Simulation summary

We ran r²SCAN on La2Ir4ZnGa3 in P-4m2 and found that its bare Drude plasma energy is 3.42 eV, its smallest principal Drude plasma energy ħω_p is 2.88 eV, its first (lowest) plasmon energy is 13.79 eV, its solar absorptivity of the opaque material is 43 %, its luminous transmittance of a 10 nm thick film is 19 % and its width of the hyperbolic frequency range is 0.00 eV.

We ran r²SCAN on Y2NiPt in Pmn21, orthorhombic and found that its average atomic basin volume of yttrium from Bader analysis is 16.1 Å^3, its average atomic basin volume of nickel from Bader analysis is 22.5 Å^3 and its average atomic basin volume of platinum from Bader analysis is 30.1 Å^3.